Calculated properties

PBE+D3(BJ) gives hexagonal boron monophosphide (BP) (P-6m2, #187) (started as WC type) an electronic density of states near the Fermi level (within about 0.2 eV) of 0.294 states/eV per atom, a Fermi-surface average of v_F of 15.27 10⁵ m/s and an energy relative to wurtzite of 1245 meV/atom.

GGA-PBE predicts that Ga5AsSb4 (R3m) (+1% biaxial strain in the (10-10) plane) has an electronic density of states near the Fermi level (within about 0.2 eV) of 0.023 states/eV per atom.